| Compound | Theory | Remark | Result |
|---|---|---|---|
| C2H6* → C2H5* + H* on Ru(10-15) | rev-vdW-DF2 | this method missed its lab check | activation barrier from the adsorbed reactant 0.41 eV; energy of the transition state relative to the gas-phase reactant -0.06 eV |
| conversion of the ring species cyclo[C(CHCH2)CHCHCHCHCH]* to cyclo[C(CHCH)CHCHCHCHCH]* with release of H* onto Mo(111) | r²SCAN+rVV10//rev-vdW-DF2 | the same calculation in rev-vdW-DF2 missed its lab check | activation barrier from the adsorbed reactant 0.87 eV; energy of the transition state relative to the gas-phase reactant -2.76 eV |
| CCN(a) → CN(a) + C(a) on the Si-terminated (111) face of the C54 polymorph of TiSi2 | r²SCAN+rVV10//rev-vdW-DF2 | the same calculation in rev-vdW-DF2 missed its lab check; the surface itself rearranges | activation barrier from the adsorbed reactant 1.00 eV |
| the reaction CH3CH* → CH3* + CH* on Si-terminated PtSi(011) (axes b < a < c) | RPBE//rev-vdW-DF2 | - | activation barrier from the adsorbed reactant 2.24 eV |
| CHCHCHCO* dissociation into CHCHCH* and CO* on Rh(211) | optB88-vdW//rev-vdW-DF2 | the same calculation in rev-vdW-DF2 missed its lab check | activation barrier from the adsorbed reactant 0.57 eV |
| elementary step SiHN(CH3)2* → N(CH3)2* + SiH* over the Si termination of hexagonal MoSi2(10-11) | RPBE//rev-vdW-DF2 | - | activation barrier from the adsorbed reactant 0.33 eV |
| the reaction SiCl3I* → SiCl3* + I* on Si-terminated IrSi(011) (axes b < a < c) | optB88-vdW//rev-vdW-DF2 | the same calculation in rev-vdW-DF2 missed its lab check | activation barrier from the adsorbed reactant 0.32 eV; energy of the transition state relative to the gas-phase reactant -0.38 eV |
| the reaction AlH2Cl* → AlHCl* + H* on Al/Ni-terminated NiAl(110) | rev-vdW-DF2 | this method missed its lab check | activation barrier from the adsorbed reactant 0.02 eV; energy of the transition state relative to the gas-phase reactant -1.95 eV |